Computed values

Within GGA-PBEsol, LaNaTe2 [No. 166] is found to have a K_0 of 29 GPa.
In4Al3GaO12 [R3] was studied in r2SCAN+D3(BJ), where its E_form equals -2.4 eV per atom.